Q: What does r2SCAN on HSE06 geometries give for As on N's site next to Mn on Ga's site in wurtzite GaN in P63mc (charge +2, spin 1, about C3v symmetry, nucleus: Mn with 3 N at 1.80 to 1.81 Å and 1 As at 2.23 Å, part of the defect and with the most spin) (remark: transition-metal guests' couplings missed their lab check; the orbital term is left out, and may be large)?
A: The A_iso(⁵⁵Mn) is -31.2 MHz and the ⁵⁵Mn anisotropic hyperfine coupling b (A∥ = a + 2b) is 39.4 MHz.

Q: What does DD-PBE0 on HSE06 geometries give for a Mn_Al center in wurtzite aluminum nitride (charge +2, spin 1, about C3v symmetry, nucleus: Mn with 4 N at 1.80 to 1.81 Å, part of the defect and with the most spin) (remark: transition-metal guests' couplings missed their lab check; the orbital term is left out, and may be large)?
A: The A_iso(⁵⁵Mn) is -76.1 MHz and the ⁵⁵Mn anisotropic hyperfine coupling b (A∥ = a + 2b) is 9.39 MHz.